Q: What does r2SCAN meta-GGA give for rhombohedral Al4CoRu2 (space group R-3m)?
A: The cell volume per atom is 14.1 Å^3/atom.

Task: estimate the HSE06 hybrid DFT result for tetragonal Cu2MgTe4Zr (space group I-42m).
Answer: E_form -0.61 eV atom⁻¹

Task: estimate the HSE06 hybrid DFT result for hexagonal CsIrS2 (space group P6_3/mmc).
Answer: calculated direct band gap 2.375 eV

Task: estimate the r2SCAN meta-GGA result for orthorhombic HgTe4Zn3 (space group Amm2) (remark: without LO-TO splitting).
Answer: ω_max(Γ) 175 1/cm

Q: What does DFT-LDA give for tetragonal yttrium oxytelluride (space group I4/mmm) ((110) biaxial strain, ε = -0.8%)?
A: The calculated direct band gap is 2.138 eV.

Q: What does r2SCAN meta-GGA give for cubic B3Ca4LiN6 (space group Im-3m) (remark: doubtful: two programs disagree under PBEsol)?
A: The wavenumber of the lowest-lying optical phonon at the Brillouin zone centre (negative if imaginary) is 140.7 1/cm.

Q: What does r²SCAN+D3(BJ)-ATM give for tetragonal Ge2HfO8Ti (space group I-4)?
A: The cell volume per atom is 9.8 Å^3/atom.

Q: What does SevenNet-0 (machine-learned potential) give for Sc9Hf2Zr (space group Immm) (-0.75% uniaxial strain along [010]) (remark: without LO-TO splitting)?
A: The ω_max(Γ) is 161 1/cm.

Q: What does DFT (PBEsol) give for RbSnInBr2Cl4 (space group C2)?
A: The calculated band gap Eg is 2.32 eV.

Q: What does HISS give for rhombohedral HfN2Ti (space group R-3m)?
A: The calculated band gap Eg is 0.00 eV.

Task: estimate the DFT (PBEsol) result for monoclinic BeSTeZn (space group Cm).
Answer: E_form -0.60 eV atom⁻¹

Task: estimate the HSE06 hybrid DFT result for monoclinic BaBi2O2SrTe3 (space group Cm).
Answer: calculated direct band gap 1.728 eV

Task: estimate the r²SCAN+D3(BJ) result for triclinic BiP2S2Sb (space group P1).
Answer: cell volume per atom 26.7 Å^3/atom

Q: What does r2SCAN meta-GGA give for rhombohedral Al2GaP3 (space group R3)?
A: The cell volume per atom is 20.5 Å^3/atom.

Task: estimate the DFT (PBEsol) result for rhombohedral CdS2Zn (space group R3m).
Answer: cell volume per atom 21.9 Å^3/atom

Task: estimate the optB88-vdW result for orthorhombic Au3GeLa4 (space group Pmm2).
Answer: DOS within ~0.4 eV of EF 0.916 states/eV per atom